First-principles data

At the PBE0-D3(BJ)/SMD//B3LYP-D4 level, the wet HF etch of the Si-O bond in Si(CH<sub>2</sub>CH<sub>2</sub>CF<sub>3</sub>)(CH<sub>3</sub>)<sub>2</sub>-OSiH<sub>3</sub>, a cluster representing a silylated oxide or low-k film (3 extra explicit H2O, [etchant] = 1 M, associative pathway) (remark: this method missed its lab check) shows a complexation free energy at 25 °C (reactant complex minus separated reactants) of 27.2 kJ/mol, a G<sub>rel</sub> of the intermediate (adduct, 25 °C, separated reactants as reference) of 112.9 kJ/mol and a G(product complex) − G(separated reactants) at 25 °C of 23.7 kJ/mol.

At the ωB97M-V/C-PCM//B3LYP-D4 level, Ge-H bond breaking of GeH<sub>2</sub>(SiH<sub>3</sub>)-H, modeling SiGe, by water with the help of NH<sub>3</sub> in aqueous medium (3 additional explicit water molecules, 1 M etchant, direct pathway without adduct formation) (remark: this method missed its lab check) shows a complexation free energy at 25 °C (reactant complex minus separated reactants) of 39.9 kJ/mol, a G(TS) − ΣG(isolated reactants) at 25 °C for Ge–O formation and Ge–H scission with transfer of 2 H of 156.2 kJ/mol and a G(product complex) − G(separated reactants) at 25 °C of 31.5 kJ/mol.

According to ωB97M-V/SMD//B3LYP-D4, aqueous Si-O scission with HF<sub>2</sub>⁻ as the etching species (Si(OH)<sub>2</sub>F-OSi(OH)<sub>3</sub> cluster for SiO<sub>2</sub>) (6 extra explicit H2O, [etchant] = 1 M, associative pathway) (remark: this method missed its lab check) has a complexation free energy at 25 °C (reactant complex minus separated reactants) of -2.4 kJ/mol, a free energy of TS1 (Si–F formation with H transfer) relative to the isolated reactants at 25 °C of 32.3 kJ/mol, a G<sub>rel</sub> of the intermediate (adduct, 25 °C, separated reactants as reference) of -1.4 kJ/mol, a Gibbs energy of the Si–O cleavage/H-transfer transition state TS2 at 25 °C relative to the reactants at infinite separation of 30.8 kJ/mol and a G(product complex) − G(separated reactants) at 25 °C of -18.9 kJ/mol.

At the ωB97M-V/SMD//B3LYP-D4 level, the aqueous reaction of H<sub>3</sub>PO<sub>4</sub> with Si(NH<sub>2</sub>)<sub>2</sub>(OH)–NHSiH<sub>3</sub> (a molecular model of silicon nitride) to cleave the Si–N linkage (4 extra explicit H2O, [etchant] = 1 M, associative pathway) (remark: this method missed its lab check) shows a complexation free energy at 25 °C (reactant complex minus separated reactants) of -1.6 kJ/mol, a relative Gibbs energy of intermediate 1 (adduct, 25 °C, separated reactants = 0) of -35.5 kJ/mol, a Gibbs free energy of TS2 (3 H transfers) relative to the separated reactants at 25 °C of -18.7 kJ/mol, a free energy of intermediate 2 (an adduct) with respect to the isolated reactants at 25 °C of -61.7 kJ/mol, a G<sub>rel</sub> of the 3rd TS (Si-O bond-forming step, T = 25 °C, zero at separated reactants) of -31.5 kJ/mol and a G(INT3, adduct) − G(separated reactants) at 25 °C of -33.1 kJ/mol.

At the r2SCAN-D4/SMD//B3LYP-D4 level, the aqueous cleavage of the Si-O bond of SiF3-OHf(OH)3 (a cluster model of a silicate of Hf) by HF2⁻ (3 further explicit waters, etchant at 1 mol/L, associative path) (remark: this method missed its lab check; includes the metal's uptake of water; the metal may hold too few waters; forms with a further bridge, which can be much lower, were left out) shows a complexation free energy at 25 °C (reactant complex minus separated reactants) of -54.3 kJ/mol, a relative Gibbs energy of TS1 (Si-F formation, 25 °C, separated reactants taken as zero) of -46.0 kJ/mol, a relative Gibbs energy of intermediate 1 (adduct, 25 °C, separated reactants = 0) of -75.9 kJ/mol, a Gibbs free energy ΔG at 25 °C of the second transition state, in which the Si–F bond forms and hydrogen is transferred, referenced to infinitely separated reactants of -35.1 kJ/mol, a free energy of intermediate 2 (an adduct) with respect to the isolated reactants at 25 °C of -70.0 kJ/mol and a Gibbs free energy change at 25 °C from the separated reactants to the third transition state (2 H transfers) of -53.2 kJ/mol.

At the ωB97M-V/C-PCM//B3LYP-D4 level, the splitting of the silicon model compound Si(SiH<sub>3</sub>)(OH)<sub>2</sub>-SiH<sub>3</sub> at the Si-Si bond by the OH⁻ anion in water (no added explicit waters, c(etchant) = 1 mol dm⁻³, via an associative pathway) (remark: this method missed its lab check; with so few waters the separated reactants lie too high, so the etchant seems too reactive) shows a complexation free energy at 25 °C (reactant complex minus separated reactants) of -77.6 kJ/mol, a relative Gibbs energy of TS1 (Si-O formation, 25 °C, separated reactants taken as zero) of -29.8 kJ/mol, a relative Gibbs energy of intermediate 1 (adduct, 25 °C, separated reactants = 0) of -75.2 kJ/mol, a Gibbs free energy of TS2 (Si–Si bond cleavage) relative to the separated reactants at 25 °C of -77.3 kJ/mol, a Gibbs free energy of the second intermediate (bond cleaved, new group on the central atom) relative to the separated reactants at 25 °C of -110.5 kJ/mol and a G<sub>rel</sub> of the 3rd TS (H transfer, T = 25 °C, zero at separated reactants) of -100.5 kJ/mol.

At the LC-ωPBE-D3(BJ)/SMD//B3LYP-D4 level, the breaking of the Si–C bond in SiF<sub>3</sub>-C(SiH<sub>3</sub>)<sub>3</sub> (model cluster for SiC or SiCO) by aqueous HF (3 extra explicit H2O, [etchant] = 1 M, associative pathway) (remark: this method missed its lab check) shows a complexation free energy at 25 °C (reactant complex minus separated reactants) of 28.6 kJ/mol, a free energy of TS1 (Si–F formation with H transfer) relative to the isolated reactants at 25 °C of 37.5 kJ/mol, a G<sub>rel</sub> of the intermediate (adduct, 25 °C, separated reactants as reference) of 10.9 kJ/mol, a ΔG‡(TS2) with respect to the separated reactants for Si–C scission with H transfer at 25 °C of 142.9 kJ/mol and a G(product complex) − G(separated reactants) at 25 °C of -57.7 kJ/mol.

According to DLPNO-CCSD(T)/CBS//B3LYP-D4 plus ωB97M-V/SMD solvation, Si(OH)F<sub>2</sub>–OSiH<sub>3</sub> + H2O (aqueous Si–O cleavage, SiO<sub>2</sub> cluster model) (no added explicit waters, c(etchant) = 1 mol dm⁻³, via an associative pathway) (remark: this method missed its lab check) has a complexation free energy at 25 °C (reactant complex minus separated reactants) of 4.1 kJ/mol, a relative Gibbs energy of TS1 (Si-O formation, 25 °C, separated reactants taken as zero) of 36.2 kJ/mol, a G<sub>rel</sub> of the intermediate (adduct, 25 °C, separated reactants as reference) of 35.5 kJ/mol, a Gibbs energy of the Si–O cleavage/H-transfer transition state TS2 at 25 °C relative to the reactants at infinite separation of 131.5 kJ/mol and a G(product complex) − G(separated reactants) at 25 °C of 24.6 kJ/mol.